Calculated properties

Task: estimate the GGA-PBEsol result for Rh2Co2PtAl5 (space group C2/m, No. 12).
Answer: average Rh-site bond length (14 nearest neighbors) 2.722 Å